{"formula": "the reaction NH3* → NH2* + H* on Mo(321) precovered with 3.6 N(CH3)2 per nm²", "case": "1.11 nm² cell", "xc": "rev-vdW-DF2", "remark": "this method missed its lab check on clean surfaces' barriers; any barrier to entering the layer is left out", "energy of the transition state relative to the gas-phase reactant [eV]": -0.09}
{"formula": "reaction chd* → cyclo[CH2CHCHCHCHCH]* + H* on Ir(111) precovered with 1.9 (EtCp) per nm²", "case": "1.61 nm² cell, chd: 1,3-cyclohexadiene", "xc": "r2SCAN+rVV10//rev-vdW-DF2", "remark": "the same calculation in rev-vdW-DF2 missed its lab check on clean surfaces' barriers; any barrier to entering the layer is left out", "energy of the transition state relative to the gas-phase reactant [eV]": -2.03}
{"formula": "the reaction Ru(cymene)(tmm)* → Ru(cymene)* + tmm* on Ru(0001) precovered with 7.5 CO per nm²", "case": "1.59 nm² cell, cymene: p-cymene, tmm: trimethylenemethane", "xc": "RPBE//rev-vdW-DF2", "remark": "the path may rise further; any barrier to entering the layer is left out; only an estimate, as no saddle converged", "energy of the transition state relative to the gas-phase reactant [eV]": 3.29}
{"formula": "conversion of adsorbed Rh(acac)3 into adsorbed Rh(acac)2 plus adsorbed acac on Rh(111) covered beforehand with 3.8 CO per nm²", "case": "1.57 nm² cell, acac: acetylacetonate", "xc": "RPBE//rev-vdW-DF2", "remark": "any barrier to entering the layer is left out; DFT didn't follow the whole path", "energy of the transition state relative to the gas-phase reactant [eV]": 2.86}
{"formula": "the reaction MoOCl4* → MoOCl3* + Cl* on Si-terminated tetragonal MoSi2(112) precovered with 6.5 Cl per nm²", "case": "1.24 nm² cell", "xc": "optB88-vdW//rev-vdW-DF2", "remark": "the same calculation in rev-vdW-DF2 missed its lab check on clean surfaces' barriers; the saddle has no imaginary mode on a rigid slab; the surface itself rearranges; the layer rearranges into a higher form than its reference, and a lower one may exist; may include a further rebuilding of the surface; any barrier to entering the layer is left out", "energy of the transition state relative to the gas-phase reactant [eV]": -0.48}